DFT results

| compound | symmetry | functional | heat of formation [eV/atom] |
|---|---|---|---|
| AgNaS | P6$_3$/mmc | vdW-DF3-opt2 | -0.64 |